Compound, Symmetry, Functional, Formation energy per atom [eV atom⁻¹]
SnSi5Ge6, Pmm2, PET-OMAD-S (machine-learned potential), 0.03